Simulation summary

crystal	system	functional	remark	result
β-Si3N4(0001) with 6.0 NH2 and 6.0 NH per nm²	etch step (*N)2(*NH)Si(CH3) + HF(g) → (*N)2(*NH)SiF + CH4(g) (HF replacing CH3), 1.50 nm² cell	r2SCAN+rVV10	-	d(Si–F) of the new bond in the product 1.62 Å
Si(100) 2×1 with both atoms of every dimer bearing one F	etch step F(g) → F (on its neighbour Si), with the surface's Si-Si parted (the first reaction of F• near the C-Si back bond of (*Si)2CF2; once the site has reacted with 1 F2; C in place of the reacting Si atom), surface area of 1.18 nm² per cell	r2SCAN+rVV10	the path was followed in a higher electronic state	bond length of the newly formed Si–F bond in the product state 1.64 Å